First-principles data

Crystal	Case	Functional	Remark	Quadrupole coupling C_Q of ¹⁷O [MHz]
a-In–Ga–Zn–O with cation ratio In:Ga:Zn = 5:1:3	O atom (bonded to 3 In and 1 Zn; 2.69 Å from the defect) at an O vacancy holding one H (charge +1; as H on metal; the missing O was bonded to 3 In and 1 Zn; nearest metals In at 1.9 Å, In at 2.5 Å, In at 2.5 Å, Zn at 2.6 Å and In at 3.3 Å)	LAK on r²SCAN geometries	such values missed their lab check; a learned potential made the glass; includes a lasting rearrangement of the glass	2.72
a-In–Ga–Zn–O with cation ratio In:Ga:Zn = 4:1:1	O atom (bonded to 3 In; 3.46 Å from the defect) at an O vacancy (charge +2; the missing O was bonded to 3 In and 1 Zn; nearest metals In at 2.4 Å, In at 2.4 Å, In at 2.5 Å, Zn at 2.5 Å and Zn at 3.2 Å)	HSE06 on r²SCAN geometries	such values missed their lab check; a learned potential made the glass	6.78